DFT results

Ti₁₃Si₃ (Pmm2), neutral Si vacancy (site 1 of 3), 32-atom host supercell by r²SCAN+rVV10 -> density of states within about 0.4 eV of the Fermi energy 0.954 states/eV per atom
ZrIn₂Ga (I4/mmm), (100) face, thickness t = 6.1 Å by r2SCAN -> avg. NN distance rNN 2.887 Å, slab thickness between the outermost nuclei 4.361 Å, shortest interatomic distance d_min 2.767 Å